First-principles data

Crystal & Space group & Case & Method & Density of states within about 0.2 eV of the Fermi level [states/eV per atom] \\
\hline
Ti-W-Al compound Ti₃WAl₂ & P4/mmm, No. 123 & - & HISS & 0.325 \\
Pt-Au-Zn compound PtAu₂Zn₃ & P4/mmm, No. 123 & in the unit cell of NiAu₂Zn₃ & r2SCAN+rVV10 & 0.294 \\